First-principles data

We ran HSE06 on Ga on Al's site next to interstitial O in alpha-Al2O3 in R-3c (charge -1, spin 1/2, about C1 symmetry, nucleus: Al with 6 O at 1.83 to 2.05 Å, 1.85 Å from the atom with the most spin) (remark: this charge is never the stable one; the isotropic part lacks core polarization) and found that its aluminum-27 A-tensor principal value closest to zero is -11.6 MHz, its intermediate-magnitude principal component of A(²⁷Al) is -13.6 MHz and its largest-magnitude principal value of the ²⁷Al hyperfine tensor is -14.2 MHz. We ran HSE06 on a complex of interstitial nitrogen and boron replacing aluminum in 2H-aluminum nitride (charge 0, spin 1/2, about Cs symmetry, nucleus: Al with 4 N at 1.86 to 1.88 Å, 2.93 Å from the atom with the most spin) (remark: the isotropic part lacks core polarization) and found that its aluminum-27 A-tensor principal value closest to zero is -9.29 MHz, its intermediate-magnitude principal component of A(²⁷Al) is -10.8 MHz and its largest-magnitude principal value of the ²⁷Al hyperfine tensor is -10.8 MHz.